First-principles data

At the optB86b-vdW level, Ru7Co (Fm-3m) shows a computed band-gap energy of 0.00 eV.

According to DFT-HSE06, tetragonal AsIn3Sb2 (I4/mmm, no. 139) (+1.6% uniaxial strain along [110], other dimensions held) has a computed band-gap energy of 0.00 eV.

According to SOGGA, orthorhombic Nb5Ni (Cmmm, no. 65) (+1% uniaxial strain along [001]) has a computed band-gap energy of 0.00 eV.

At the DFT-PBEsol level, tetragonal Al4Ca5Sn (P4/mmm, no. 123) shows a computed band-gap energy of 0.00 eV.

According to evGW0@r2SCAN, ZrSeHBr (R3m) has a computed band-gap energy of 2.95 eV.

At the DFT-HSE06 level, hexagonal Al2B6Zn (P6/mmm, no. 191) (on the lattice of MgAl2B6) shows a computed band-gap energy of 0.00 eV.

According to DFT-r2SCAN, tetragonal MgMn4S4Te (I-4m2, no. 119) has a computed band-gap energy of 0.48 eV.

At the HSE12 level, orthorhombic AsW (Pnma, no. 62) shows a computed band-gap energy of 0.00 eV.

According to DFT-HSE06, triclinic HfMg2N4Ti (P-1, no. 2) (P-1 order) (remark: doubtful: the cells may differ in a second way, such as a distortion that only some of them made, so their differences needn't come from the stated change) has a computed band-gap energy of 1.68 eV.

At the WC level, monoclinic Si2Sr3Zn4 (C2/m, no. 12) (at 6 GPa) shows a computed band-gap energy of 0.00 eV.

At the DFT-HSE06 level, tetragonal HgO4W (I41/a, no. 88) shows a computed band-gap energy of 3.45 eV.

At the vdW-DF-cx level, tetragonal CaCd4Sr5 (P4/mmm, no. 123) shows a computed band-gap energy of 0.00 eV.